At the r²SCAN level, CuPtRhS4 [Imma] shows a per-atom electron population of the occupied S(3p) states of 4.5 and an occupied S 3p band centre relative to the VBM of -4.00 eV.

According to r2SCAN+rVV10, C18H14Br4 [P-1, No. 2] has a per-atom electron population of the occupied C(2p) states of 3.1, a per-atom electron population of the occupied H(1s) states of 0.7, an occupied H 1s band centre relative to the VBM of -5.55 eV, a per-atom electron population of the occupied Br(4p) states of 5.0 and an occupied Br 4p band centre relative to the VBM of -2.02 eV.

At the r²SCAN level, Fe7Al12 [P-1, No. 2] shows a per-atom electron population of the occupied Fe(3d) states of 6.9, a band center ε_3d − EF of occupied Fe states of -2.54 eV, a per-atom electron population of the occupied Al(3p) states of 2.3 and a band center ε_3p − EF of occupied Al states of -4.23 eV.

At the r2SCAN+rVV10 level, Re3Te8Cl3 [P2_12_12, No. 18] shows a per-atom electron population of the occupied Cl(3p) states of 5.5 and an occupied Cl 3p band centre relative to the VBM of -2.88 eV.

According to r²SCAN, SrYB12 [Fm-3m] has a per-atom electron population of the occupied Y(4d) states of 1.6, a band center ε_4d − EF of occupied Y states of -4.28 eV, a per-atom electron population of the occupied B(2p) states of 2.5 and a band center ε_2p − EF of occupied B states of -5.64 eV.

At the r2SCAN+U level, SnV(PO4)2 [P2_1/m, No. 11] shows a per-atom electron population of the occupied Sn(5s) states of 0.7, an occupied Sn 5s band centre relative to the VBM of -10.84 eV, a per-atom electron population of the occupied Sn(5p) states of 0.9, an occupied Sn 5p band centre relative to the VBM of -8.38 eV, a per-atom electron population of the occupied V(3d) states of 3.4 and an occupied V 3d band centre relative to the VBM of -0.83 eV.

At the r²SCAN level, NaBi3O2(PO4)2 [P1, No. 1] shows a per-atom electron population of the occupied O(2p) states of 5.0 and an occupied O 2p band centre relative to the VBM of -2.70 eV.

According to r2SCAN+rVV10, Rb2Pd4U6Se17 [P4/mnc] has a per-atom electron population of the occupied Rb(4p) states of 6.0, an occupied Rb 4p band centre relative to the VBM of -11.07 eV, a per-atom electron population of the occupied Pd(4d) states of 9.0, an occupied Pd 4d band centre relative to the VBM of -3.10 eV, a per-atom electron population of the occupied U(6d) states of 2.4 and a per-atom electron population of the occupied U(5f) states of 2.9.

At the r²SCAN level, Ca2Ni3Zn2 [C2/m, No. 12] shows a per-atom electron population of the occupied Ni(3d) states of 9.1, a band center ε_3d − EF of occupied Ni states of -1.60 eV, a per-atom electron population of the occupied Zn(3d) states of 10 and a band center ε_3d − EF of occupied Zn states of -7.35 eV.

According to r²SCAN, CaPdAgGe2 [I-4m2, No. 119] has a per-atom electron population of the occupied Ge(4p) states of 3.3 and a band center ε_4p − EF of occupied Ge states of -3.07 eV.

According to r²SCAN, PtAu2Zn3 [C2/c] has a per-atom electron population of the occupied Pt(5d) states of 9.4, a band center ε_5d − EF of occupied Pt states of -3.15 eV, a per-atom electron population of the occupied Au(5d) states of 9.8, a band center ε_5d − EF of occupied Au states of -4.95 eV, a per-atom electron population of the occupied Zn(3d) states of 10 and a band center ε_3d − EF of occupied Zn states of -7.58 eV.

At the r2SCAN+rVV10 level, RbCdScS3 [P2_1/m, No. 11] shows a per-atom electron population of the occupied Rb(4p) states of 6.0, an occupied Rb 4p band centre relative to the VBM of -10.19 eV, a per-atom electron population of the occupied Cd(4d) states of 10, an occupied Cd 4d band centre relative to the VBM of -7.97 eV, a per-atom electron population of the occupied Sc(3d) states of 1.6 and a per-atom electron population of the occupied S(3p) states of 5.0.

At the r²SCAN level, Dy11Ni4In9 [Cmmm] shows a per-atom electron population of the occupied Dy(5d) states of 2.2, a band center ε_5d − EF of occupied Dy states of -2.10 eV, a per-atom electron population of the occupied Ni(3d) states of 8.9, a band center ε_3d − EF of occupied Ni states of -1.96 eV, a per-atom electron population of the occupied In(5s) states of 1.1 and a band center ε_5s − EF of occupied In states of -5.94 eV.

According to r²SCAN, Ac2SF4 [R-3m, No. 166] has a per-atom electron population of the occupied F(2p) states of 5.4 and an occupied F 2p band centre relative to the VBM of -4.19 eV.

According to r2SCAN+rVV10, C20H14O2 [P-1, No. 2] has a per-atom electron population of the occupied C(2p) states of 2.8, an occupied C 2p band centre relative to the VBM of -4.34 eV, a per-atom electron population of the occupied H(1s) states of 0.7, an occupied H 1s band centre relative to the VBM of -5.31 eV, a per-atom electron population of the occupied O(2p) states of 4.6 and an occupied O 2p band centre relative to the VBM of -2.87 eV.

According to r²SCAN, Pt6Cu5Si [Immm] has a per-atom electron population of the occupied Pt(5d) states of 9.1, a band center ε_5d − EF of occupied Pt states of -3.38 eV, a per-atom electron population of the occupied Cu(3d) states of 9.7, a band center ε_3d − EF of occupied Cu states of -2.36 eV, a per-atom electron population of the occupied Si(3p) states of 2.8 and a band center ε_3p − EF of occupied Si states of -5.55 eV.